First-principles data

formula & space group & system & theory & E$_{g}$ (r2SCAN starting point of G0W0) [eV] \\
\hline
FeMnH$_{4}$ & P1 & start: r²SCAN & DFT (r2SCAN) & 0.73 \\
MnNi$_{7}$O$_{8}$ & Fm$\bar{3}$m & start: r²SCAN & DFT (r2SCAN) & 1.04 \\